Computed values

Compound, Case, Theory, Remark, Change in adsorption energy from the clean surface (positive if weaker) [eV]
Si₃H₈_ad on the mixed Ni–Si termination of NiSi(111) already covered by Si adatoms at an areal density of 2.6 nm⁻², 1.16 nm² cell, rev-vdW-DF2, this method missed its lab check on clean surfaces; an adsorbed state may be short-lived, 0.08
cyclo[C(CHCH3)CHCHCHCH] adsorbed on Si-terminated CoSi2(111) precovered with 16.1 Si per nm², 1.49 nm² cell, r2SCAN+rVV10//rev-vdW-DF2, the same calculation in rev-vdW-DF2 missed its lab check on clean surfaces; the clean surface's cell may differ in width, -0.28